Compound; Symmetry; Case; Theory; Remark; Energy of formation [eV per atom]; experimental value
AuBr (gold monobromide); P4₂/ncm, No. 138; two-dimensional (2D) nanosheet, 1 layer; PET-OMAD-S (machine-learned potential); doubtful: it includes the strain energy of another functional's geometry; -0.13; -
Li₄ZnCdCl₈; F-43m, No. 216; -; DFT (PBEsol); -; -1.56; -
NbWS₂Te₂; Cm, No. 8; two-dimensional (2D) nanosheet, 1 layer; r²SCAN+rVV10; doubtful: it includes the strain energy of another functional's geometry; -0.58; -
Al₃InPAs₂Sb; Amm2, No. 38; -; DFT (PBEsol); -; -0.13; -
MnReS₄; P-1, No. 2; -; MACE-MPA-0+D3(BJ) (machine-learned potential); -; -0.62; -
ZrNbN₂; P-6m2, No. 187; -; PET-OMat-S (machine-learned potential); -; -1.41; -
tetragonal SiS2; I-42d; -; DFT (PBEsol); -; -0.67; SiS2 (Ibam): formation enthalpy -250.6 kJ/mol (298 K)
MgMn₆Ge₆; P6/mmm, No. 191; -; PET-OMat-S (machine-learned potential); -; -0.19; -
SnPtS₂Se₂; P2/m, No. 10; two-dimensional (2D) nanosheet, 1 layer; PBE+D3(BJ); -; -0.35; -
Rb2SeBr3Cl3; R-3m; -; PBE+D3(BJ); -; -1.23; -
W₄Mo; R-3m, No. 166; -; MACE-MPA-0 (machine-learned potential); -; 0.00; -
Hf₂SnS₆; C2/m, No. 12; -; rSCAN; doubtful: it includes the strain energy of another functional's geometry; -1.36; -